Crystal	Case	Method	Remark	Result
an antiparallel bilayer of PtS2 with its upper layer shifted 5/12 of the cell's long diagonal from AbC CbA stacking	under a vertical pressure of 4 GPa, sites lettered from the bottom, anions in capitals, AbC AcB is at 1/3	r2SCAN+rVV10	not checked against measurements	H − H(AbC AcB) 30.10 meV per unit cell; interlayer spacing d (between the facing atomic planes) 2.599 Å; ΔV (top vacuum − bottom vacuum) 109.8 mV
antiparallel 2L ZrSe$_2$ at the AbC AcB → AbC BaC sliding midpoint	P = 8 GPa along the layer normal, ABC notation starting at the bottom, uppercase for anion sites	optB86b-vdW	not checked against measurements; sensitive to the choice of valence shells	H − H(AbC AcB) 59.45 meV per unit cell; interlayer spacing d (between the facing atomic planes) 2.609 Å
an antiparallel bilayer of SnS2 in AbC CbA stacking	under a vertical pressure of 4 GPa, sites lettered from the bottom, anions in capitals	HSE06-D3(BJ) on r2SCAN+rVV10 geometries	not checked against measurements; sensitive to the layer spacing, which this method didn't relax	H − H(AbC AcB) 315.05 meV per unit cell
antiparallel 2L HfS$_2$ at the AbC AcB → AbC BaC sliding midpoint	P = 2 GPa along the layer normal, ABC notation starting at the bottom, uppercase for anion sites	optB86b-vdW	not checked against measurements; sensitive to the choice of valence shells	H − H(AbC AcB) 22.44 meV per unit cell; interlayer spacing d (between the facing atomic planes) 2.879 Å